Simulation summary

Ge diffusion along the Σ11 (113)[1-10] symmetric tilt grain boundary in fcc Cu / PBEsol (remark: the same calculation in r2SCAN missed its lab check) / activation energy for diffusion along [1-10] (including any defect formation energy): 1.33 eV / activation energy for diffusion along [33-2] (including any defect formation energy): 1.80 eV / activation energy difference relative to bulk diffusion, along the easiest direction: -0.55 eV / Qgb − Qv + E_seg (minimum over directions, E_seg < 0 for segregation): -0.70 eV
N diffusion along the Σ5 (310)[001] symmetric tilt grain boundary in bcc W / r²SCAN (remark: this method missed its lab check) / activation energy for diffusion along [001] (including any defect formation energy): 1.16 eV / activation energy for diffusion along [1-30] (including any defect formation energy): 1.42 eV / activation energy difference relative to bulk diffusion, along the easiest direction: 0.33 eV / Qgb − Qv + E_seg (minimum over directions, E_seg < 0 for segregation): -2.05 eV
in-plane P diffusion at the Ir(111)/TiN(111) coincidence interface (N-terminated TiN), periodic interface cell with 16:13 surface cells, 13.9° between the lattices, TiN strain 0.8% × 0.8% / r²SCAN (remark: this method missed its lab check; an idealized interface) / activation energy for diffusion along [-101] (including any defect formation energy): 1.49 eV / activation energy for diffusion along [1-21] (including any defect formation energy): 1.49 eV / activation energy difference relative to bulk diffusion, along the easiest direction: -0.64 eV / Qgb − Qv + E_seg (minimum over directions, E_seg < 0 for segregation): -3.29 eV
C diffusion along the (21-31) twin boundary in hcp Ru / PBEsol (remark: the same calculation in r2SCAN missed its lab check) / activation energy for diffusion along [-12-1-3] (including any defect formation energy): 0.53 eV / activation energy including any defect formation (in the plane, perpendicular to [-12-1-3]): 1.50 eV / activation energy difference relative to bulk diffusion, along the easiest direction: -1.05 eV / Qgb − Qv + E_seg (minimum over directions, E_seg < 0 for segregation): -2.61 eV